DFT results

InSb(110) [F-43m] deposited on BaAgSb(10-12) [P6_3/mmc]
functional: r2SCAN+rVV10
ideal work of separation: 0.888 J m-2
shortest interfacial contact distance: 2.87 Å
interfacial dipole energy: 1.11 eV

NbSi2(0001) [P6_222] deposited on GeSb2Te4(0001) [R-3m]
functional: r2SCAN+rVV10
remark: this method failed a lab check: work of separation
ideal work of separation: 1.14 J m-2

HfC(100) [Fm-3m] deposited on ErAs(100) [Fm-3m]
functional: r2SCAN+rVV10
ideal work of separation: 0.984 J m-2
shortest interfacial contact distance: 2.76 Å
contact potential: 0.0190 eV

Fm-3m CoSi2(111) on I41/amd NbBO4(100)
functional: r2SCAN+rVV10
remark: this method failed a lab check: work of separation
ideal work of separation: 1.41 J m-2

Sm(0001) [P6_3/mmc] deposited on TiS2(0001) [P-3m1]
functional: r2SCAN+rVV10
remark: this method failed a lab check: work of separation
ideal work of separation: 2.77 J m-2

Cu2GeS3(010) [Cc] deposited on InSb(110) [F-43m]
functional: r2SCAN+rVV10
ideal work of separation: 0.543 J m-2
shortest interfacial contact distance: 2.51 Å
interfacial dipole energy: 0.671 eV

Y2C3(110) [I-43d] deposited on RuAl(110) [Pm-3m]
functional: r2SCAN+rVV10
ideal work of separation: 2.80 J m-2
shortest interfacial contact distance: 1.90 Å
contact potential: -1.84 eV

Pm-3m TiRe(100) on Fm-3m PbPo(100)
functional: r2SCAN+rVV10
remark: this method failed a lab check: work of separation
ideal work of separation: 2.39 J m-2

Ba2ZnSb2(110) [Ibam] deposited on Bi2Se3(0001) [R-3m]
functional: r2SCAN+rVV10
ideal work of separation: 0.445 J m-2
shortest interfacial contact distance: 3.20 Å
interfacial dipole energy: -2.02 eV

Pm-3m ScPd3(111) on P63/mmc V2GaC(0001)
functional: r2SCAN+rVV10
ideal work of separation: 4.51 J m-2
shortest interfacial contact distance: 2.67 Å
contact potential: -0.430 eV

BaMoO4(001) [I4_1/a] deposited on Si(110) [Fd-3m], fit 2
functional: r2SCAN+rVV10
ideal work of separation: 0.937 J m-2
shortest interfacial contact distance: 1.68 Å
interfacial dipole energy: -2.04 eV

P-4m2 CdZnTe2(100) [zincblende (110)] on Fd-3m La2Zr2O7(110)
functional: r2SCAN+rVV10
ideal work of separation: 0.441 J m-2
shortest interfacial contact distance: 1.93 Å
interfacial dipole energy: 1.19 eV

NaTmS2(0001) [R-3m] deposited on CaS(100) [Fm-3m], fit 2
functional: r2SCAN+rVV10
ideal work of separation: 0.403 J m-2
shortest interfacial contact distance: 2.61 Å
interfacial dipole energy: -0.723 eV

R-3m CuGaO2(01-12) on I-42d CdSnAs2(100)
functional: r2SCAN+rVV10
ideal work of separation: 0.538 J m-2
shortest interfacial contact distance: 2.39 Å
interfacial dipole energy: -0.111 eV

TaP(103) [I4_1md] deposited on Cu(100) [Fm-3m], fit 2
functional: r2SCAN+rVV10
ideal work of separation: 2.80 J m-2
shortest interfacial contact distance: 2.21 Å
contact potential: 0.360 eV

LuS(100) [Fm-3m] deposited on Cu3Au(100) [Pm-3m]
functional: r2SCAN+rVV10
ideal work of separation: 2.25 J m-2
shortest interfacial contact distance: 2.89 Å
contact potential: -2.50 eV

K2Pt(110) [Fm-3m] deposited on Dy2O3(110) [Ia-3]
functional: r2SCAN+rVV10
ideal work of separation: 1.05 J m-2
shortest interfacial contact distance: 2.57 Å
interfacial dipole energy: -0.222 eV

Cmcm TiSi2(021) on Cmcm CaPtO3(110)
functional: r2SCAN+rVV10
remark: this method failed a lab check: work of separation
ideal work of separation: 4.08 J m-2

Al(111) [Fm-3m] deposited on Ba2ZnN2(110) [I4/mmm], fit 4
functional: r2SCAN+rVV10
remark: this method failed a lab check: work of separation
ideal work of separation: 1.29 J m-2

Ti3AlC(110) [Pm-3m] deposited on W2C(010) [Pbcn]
functional: r2SCAN+rVV10
ideal work of separation: 5.35 J m-2
shortest interfacial contact distance: 2.02 Å
contact potential: -1.47 eV

Pm-3m MgAg(100) on P213 CoSi(100)
functional: r2SCAN+rVV10
ideal work of separation: 2.18 J m-2
shortest interfacial contact distance: 2.45 Å
contact potential: -1.13 eV

Fm-3m CaO(100) on Pm-3m Ca3SnO(100)
functional: r2SCAN+rVV10
ideal work of separation: 0.978 J m-2
shortest interfacial contact distance: 2.29 Å
interfacial dipole energy: -0.843 eV

YB2(10-11) [P6/mmm] deposited on TaS2(0001) [P6_3/mmc]
functional: r2SCAN+rVV10
ideal work of separation: 1.90 J m-2
shortest interfacial contact distance: 2.01 Å
contact potential: -2.81 eV

Ru(0001) [P6_3/mmc] deposited on BaWO4(101) [I4_1/a]
functional: r2SCAN+rVV10
remark: this method failed a lab check: work of separation
ideal work of separation: 0.641 J m-2